Relaxed structures from a DFT study of the reaction AsH* → As* + H* (decomposition of an adsorbed fragment; the group's H moves to a surface Ge atom that is two bonds from its site) bridging the two atoms of one dimer (Ge and Ge) on otherwise clean Si(001)-2×1, with its top layer of Ge

They can include metastable forms, forms that only their symmetry keeps from distorting, and reference structures, such as a clean host or a free molecule. Many lattices were held, and may come from another functional. Learned potentials proposed many of the starting structures, and made any amorphous part.

A slab (1 As, 16 Ge, 33 H and 96 Si atoms), relaxed in r2SCAN+rVV10 with the first 64 atoms held:
146
Lattice="15.3748 0 0 0 15.3748 0 0 0 25" pbc="T T F"
H 1.922 0.789 6
H 5.766 0.789 6
H 9.609 0.789 6
H 13.453 0.789 6
H 1.922 3.055 6
H 5.766 3.055 6
H 9.609 3.055 6
H 13.453 3.055 6
H 1.922 4.633 6
H 5.766 4.633 6
H 9.609 4.633 6
H 13.453 4.633 6
H 1.922 6.899 6
H 5.766 6.899 6
H 9.609 6.899 6
H 13.453 6.899 6
H 1.922 8.476 6
H 5.766 8.476 6
H 9.609 8.476 6
H 13.453 8.476 6
H 1.922 10.742 6
H 5.766 10.742 6
H 9.609 10.742 6
H 13.453 10.742 6
H 1.922 12.32 6
H 5.766 12.32 6
H 9.609 12.32 6
H 13.453 12.32 6
H 1.922 14.586 6
H 5.766 14.586 6
H 9.609 14.586 6
H 13.453 14.586 6
Si 1.922 1.922 6.968
Si 5.766 1.922 6.968
Si 9.609 1.922 6.968
Si 13.453 1.922 6.968
Si 1.922 5.766 6.968
Si 5.766 5.766 6.968
Si 9.609 5.766 6.968
Si 13.453 5.766 6.968
Si 1.922 9.609 6.968
Si 5.766 9.609 6.968
Si 9.609 9.609 6.968
Si 13.453 9.609 6.968
Si 1.922 13.453 6.968
Si 5.766 13.453 6.968
Si 9.609 13.453 6.968
Si 13.453 13.453 6.968
Si 0 1.922 8.327
Si 3.844 1.922 8.327
Si 7.687 1.922 8.327
Si 11.531 1.922 8.327
Si 0 5.766 8.327
Si 3.844 5.766 8.327
Si 7.687 5.766 8.327
Si 11.531 5.766 8.327
Si 0 9.609 8.327
Si 3.844 9.609 8.327
Si 7.687 9.609 8.327
Si 11.531 9.609 8.327
Si 0 13.453 8.327
Si 3.844 13.453 8.327
Si 7.687 13.453 8.327
Si 11.531 13.453 8.327
Si 3.882 0 9.677
Si 7.659 0.001 9.678
Si 11.564 0 9.689
Si 15.347 0.001 9.687
Si 3.871 3.842 9.688
Si 7.653 3.839 9.679
Si 11.565 3.841 9.668
Si 15.339 3.844 9.674
Si 3.88 7.687 9.679
Si 7.671 7.687 9.685
Si 11.557 7.688 9.698
Si 15.336 7.688 9.695
Si 3.869 11.531 9.688
Si 7.651 11.536 9.679
Si 11.565 11.534 9.668
Si 15.338 11.531 9.674
Si 9.614 3.837 10.937
Si 9.612 11.539 10.934
Si 1.935 0.001 10.957
Si 9.604 0.002 10.967
Si 1.909 3.845 10.959
Si 1.93 7.688 10.957
Si 9.606 7.687 10.995
Si 1.908 11.53 10.96
Si 13.457 0.003 11.125
Si 5.766 3.835 11.122
Si 13.45 3.848 11.1
Si 5.778 7.685 11.105
Si 13.445 7.69 11.144
Si 5.764 11.534 11.121
Si 13.449 11.532 11.1
Si 5.772 15.372 11.108
Si 1.925 1.923 12.293
Si 9.621 1.931 12.291
Si 9.642 5.732 12.29
Si 1.914 5.767 12.291
Si 1.914 9.608 12.295
Si 9.639 9.645 12.286
Si 9.618 13.445 12.286
Si 1.924 13.454 12.291
Si 5.77 1.912 12.516
Si 13.456 1.935 12.503
Si 13.435 5.749 12.522
Si 5.749 5.764 12.505
Si 5.748 9.604 12.505
Si 13.433 9.633 12.522
Si 13.455 13.447 12.502
Si 5.769 13.455 12.515
Si 3.771 1.788 13.787
Si 7.774 1.774 13.784
Si 0.073 2.058 13.78
Si 11.469 2.067 13.787
Si 0.065 5.636 13.78
Si 11.435 5.621 13.798
Si 7.767 5.745 13.751
Si 3.758 5.895 13.786
Si 3.76 9.475 13.789
Si 7.764 9.611 13.752
Si 0.062 9.744 13.782
Si 11.432 9.762 13.793
Si 0.073 13.323 13.778
Si 11.465 13.321 13.782
Si 3.77 13.584 13.784
Si 7.773 13.582 13.779
Ge 0.927 0.003 14.59
Ge 10.612 0.007 14.578
Ge 2.906 3.84 14.596
Ge 0.917 7.691 14.594
Ge 2.907 11.532 14.593
Ge 8.687 3.769 14.668
Ge 8.687 11.586 14.664
Ge 8.42 7.681 14.931
Ge 10.946 7.695 14.855
Ge 0.52 3.847 15.396
Ge 11.08 3.838 15.442
Ge 3.306 7.685 15.405
Ge 0.525 11.534 15.395
Ge 11.079 11.547 15.439
Ge 3.311 15.372 15.399
Ge 8.23 15.365 15.392
As 9.729 7.792 17.001
H 9.742 6.266 17.092

A slab (1 As, 16 Ge, 33 H and 96 Si atoms), relaxed in r2SCAN+rVV10 with the first 64 atoms held:
146
Lattice="15.3748 0 0 0 15.3748 0 0 0 25" pbc="T T F"
H 1.922 0.789 6
H 5.766 0.789 6
H 9.609 0.789 6
H 13.453 0.789 6
H 1.922 3.055 6
H 5.766 3.055 6
H 9.609 3.055 6
H 13.453 3.055 6
H 1.922 4.633 6
H 5.766 4.633 6
H 9.609 4.633 6
H 13.453 4.633 6
H 1.922 6.899 6
H 5.766 6.899 6
H 9.609 6.899 6
H 13.453 6.899 6
H 1.922 8.476 6
H 5.766 8.476 6
H 9.609 8.476 6
H 13.453 8.476 6
H 1.922 10.742 6
H 5.766 10.742 6
H 9.609 10.742 6
H 13.453 10.742 6
H 1.922 12.32 6
H 5.766 12.32 6
H 9.609 12.32 6
H 13.453 12.32 6
H 1.922 14.586 6
H 5.766 14.586 6
H 9.609 14.586 6
H 13.453 14.586 6
Si 1.922 1.922 6.968
Si 5.766 1.922 6.968
Si 9.609 1.922 6.968
Si 13.453 1.922 6.968
Si 1.922 5.766 6.968
Si 5.766 5.766 6.968
Si 9.609 5.766 6.968
Si 13.453 5.766 6.968
Si 1.922 9.609 6.968
Si 5.766 9.609 6.968
Si 9.609 9.609 6.968
Si 13.453 9.609 6.968
Si 1.922 13.453 6.968
Si 5.766 13.453 6.968
Si 9.609 13.453 6.968
Si 13.453 13.453 6.968
Si 0 1.922 8.327
Si 3.844 1.922 8.327
Si 7.687 1.922 8.327
Si 11.531 1.922 8.327
Si 0 5.766 8.327
Si 3.844 5.766 8.327
Si 7.687 5.766 8.327
Si 11.531 5.766 8.327
Si 0 9.609 8.327
Si 3.844 9.609 8.327
Si 7.687 9.609 8.327
Si 11.531 9.609 8.327
Si 0 13.453 8.327
Si 3.844 13.453 8.327
Si 7.687 13.453 8.327
Si 11.531 13.453 8.327
Si 3.883 -0.001 9.677
Si 7.661 -0.001 9.679
Si 3.869 3.841 9.685
Si 7.649 3.843 9.684
Si 11.553 3.844 9.676
Si 15.339 3.843 9.673
Si 3.883 7.688 9.678
Si 7.672 7.687 9.684
Si 11.561 7.688 9.692
Si 15.345 7.69 9.69
Si 3.869 11.531 9.688
Si 7.65 11.536 9.678
Si 11.565 11.534 9.669
Si 15.336 11.53 9.678
Si 11.563 15.373 9.687
Si 15.35 15.373 9.686
Si 9.613 11.544 10.933
Si 1.937 0 10.958
Si 9.607 0.006 10.968
Si 1.908 3.843 10.958
Si 9.604 3.853 10.959
Si 1.935 7.688 10.958
Si 9.612 7.691 10.988
Si 1.908 11.529 10.96
Si 5.757 3.829 11.121
Si 13.445 3.84 11.094
Si 5.779 7.682 11.105
Si 13.453 7.694 11.13
Si 5.764 11.532 11.121
Si 13.445 11.526 11.108
Si 5.773 15.372 11.108
Si 13.458 15.365 11.118
Si 1.923 1.922 12.293
Si 9.581 1.934 12.285
Si 1.921 5.765 12.29
Si 9.613 5.766 12.312
Si 1.919 9.607 12.296
Si 9.638 9.644 12.275
Si 9.616 13.449 12.292
Si 1.924 13.452 12.292
Si 5.777 1.906 12.52
Si 13.468 1.921 12.492
Si 5.751 5.76 12.498
Si 13.465 5.751 12.496
Si 5.754 9.602 12.505
Si 13.43 9.619 12.53
Si 13.453 13.442 12.51
Si 5.768 13.453 12.512
Si 11.457 1.952 13.734
Si 7.779 9.611 13.744
Si 3.774 1.787 13.781
Si 7.778 1.82 13.788
Si 0.076 2.051 13.783
Si 0.075 5.632 13.78
Si 7.752 5.722 13.751
Si 11.464 5.728 13.755
Si 3.765 5.894 13.783
Si 3.766 9.474 13.791
Si 0.065 9.739 13.784
Si 11.414 9.755 13.794
Si 0.075 13.318 13.782
Si 11.464 13.296 13.795
Si 3.771 13.582 13.784
Si 7.768 13.577 13.783
Ge 2.912 3.838 14.591
Ge 0.927 7.687 14.594
Ge 2.911 11.53 14.595
Ge 10.545 15.318 14.598
Ge 0.931 15.371 14.592
Ge 8.689 11.585 14.662
Ge 10.921 7.718 14.927
Ge 8.322 3.792 15.023
Ge 8.302 7.669 14.99
Ge 10.822 3.836 15.054
Ge 3.315 0 15.397
Ge 8.173 0.003 15.38
Ge 0.528 3.843 15.396
Ge 3.314 7.681 15.404
Ge 0.528 11.528 15.397
Ge 11.077 11.525 15.448
H 11.411 3.798 16.471
As 9.671 7.325 16.923
